formula, space group, case, theory, remark, result
YNi2In, P63/mmc, "neutral Y-on-In antisite, 32-atom cell", HSE06 hybrid DFT, -, "near-Fermi-level density of states (DOS, window half-width ≈ 0.4 eV) 0.502 states/eV per atom"
Nb4CoNi5Al2, Amm2, -, MACE-MPA-0 (machine-learned potential), doubtful: the cell and its end members may not have kept one structure, ΔE_mix vs. P63/mmc Nb2Co3Al and P63/mmc Nb2Ni3Al -2.845 meV atom⁻¹